DFT results

baddeleyite-type hafnium dioxide, (Zr(Hf) + Zr(Hf)) complex, charge state 0 by r2SCAN → mean Bader charge on 2 O atoms at 1.3 Å from the defect centre -1.36 e, mean Bader charge on 2 O atoms at 2.8 Å from the defect centre -1.29 e, mean Bader charge on 2 O atoms at 2.9 Å from the defect centre -1.35 e, mean Bader charge on 2 O atoms at 3.1 Å from the defect centre -1.35 e, mean Bader charge on 2 O atoms at 3.3 Å from the defect centre -1.30 e, mean Bader charge on 2 O atoms at 3.9 Å from the defect centre -1.30 e
hexagonal lanthanum(III) oxide (P-3m1, No. 164), (Zr(La) + O(i)) complex, charge -1, atom: O with 1 Zr at 1.94 Å, 1 O at 2.42 Å and 3 La at 2.53 Å, part of the defect by r2SCAN → O Bader charge q (ground state) -1.31 e
monoclinic zirconium oxide (P2_1/c, No. 14), (Y(Zr) + v(O)) complex, defect charge +1, O site with CN = 3, host d(O–Zr) = 2.05–2.16 Å by r2SCAN → O Bader charge (one atom, 4.1 Å from the defect center) -1.36 e, Zr Bader charge (one atom, 4.4 Å from the defect center) 2.66 e, O Bader charge (one atom, 4.6 Å from the defect center) -1.34 e, O Bader charge (one atom, 5.2 Å from the defect center) -1.34 e, Zr Bader charge (one atom, 5.3 Å from the defect center) 2.66 e
α-cristobalite SiO2(101) with 4.9 single silanols per nm², O atom (in C10H10O3Y; bonded to 2 O) of the adsorbed product of the step O-Y(C5H5)2* + O3 → O-Y(C5H5)(C5H5O3)* (earlier: YCp3 binds at O-H and loses Cp as CpH), coverage 0.61 per nm² by r²SCAN on r²SCAN+rVV10 geometries (remark: the product may have lower forms; less sure, as electrons probably drifted into a level that the hole pulls down) → Q_Bader of O (final state, incl. core-hole charge) 0.01 e, core-hole-induced increase in the adsorbate's Bader electron count (overestimates CT) 0.08